Simulation summary

Compound  Case  Method  Ru 3d5/2 core-level binding energy relative to E<sub>F</sub> (calibrated against one experimental peak) [eV]  XPS chemical shift of Ru 3d5/2 from the substrate component [eV]
bare Ru(0001) slab  surface Ru atom (bonded to 9 Ru; level with the surface's top heavy atom; one of 16 alike)  PBEsol ΔSCF on r2SCAN+rVV10 geometries  279.67  -0.33